Formula & Symmetry & Theory & Ionization energy (G0W0) [eV] & G0W0 electron affinity of the most stable surface [eV] \\
\hline
zincblende BP(110) slab & F$\bar{4}$3m, no. 216 & band alignment in G0W0 (on r²SCAN's bands) & 6.46 & 4.31 \\